Computed values

At the DFT-r2SCAN level, the (0 0 1) facet of CuIr2La3 (space group #62) shows an adsorption energy of N by r2SCAN of -1.47 eV.

At the DFT-r2SCAN level, the (001) surface of BaMn2As2 (space group I4/mmm) (slab: large) shows an adsorption energy of N by r2SCAN of 1.14 eV.